First-principles data

Ni3Sb [P63/mmc], at 10 GPa / r²SCAN / electronic density of states near the Fermi level (within about 0.2 eV) 0.692 states/eV per atom
CdSbP [R3m] / GGA-PBEsol / electronic density of states near the Fermi level (within about 0.2 eV) 0.364 states/eV per atom / ⟨v$_{F}$⟩ 8.615 10⁵ m/s